C12H22CaO14 in C2; r²SCAN+rVV10; electron mass parallel to the b-axis 3.4 m₀; electron m* at 4° relative to the c axis 5.0 m₀; effective mass of conduction electrons along a direction inclined 4° to the reciprocal lattice vector a* 27 m₀
IMgO6Tl in P312; DFT-r2SCAN; effective mass of electrons in the (001) plane 0.26 m₀; effective electron mass in the c direction 0.22 m₀